DFT results

1. shorted PbTiO3-based FeCAP (P4mm phase, (001) orientation) with Cr(001) electrodes, 17 cation planes thick, ending in PbO, bcc Cr strained to fit the film, abrupt single-domain model, at the interface that the polarization points toward: r2SCAN+rVV10 (remark: not checked against measurements) height of the first electrode layer above the film's outermost cations 2.27 Å, buckling of the first electrode layer 0.62 Å, Bader charge per unit area of the electrode half nearer the interface 1.93 e/nm², mean QTAIM charge of the outermost O atoms in the film -1.25 e, z(outermost O) − z(outermost cations) in the film (z pointing outward) -0.03 Å
2. a shorted capacitor of tetragonal (P4mm) PbTiO3 (001) between SrO-ended SrRuO3(001) electrodes, 25 cation planes thick, ending in TiO2, cubic perovskite SrRuO3 strained to fit the film, abrupt single-domain model, at the interface that the polarization points away from: r2SCAN+rVV10 (remark: not checked against measurements) height of the first electrode layer above the film's outermost cations 2.07 Å, buckling of the first electrode layer 0.25 Å, Bader charge per unit area of the electrode half nearer the interface 2.53 e/nm², mean QTAIM charge of the outermost O atoms in the film -1.29 e, z(outermost O) − z(outermost cations) in the film (z pointing outward) 0.24 Å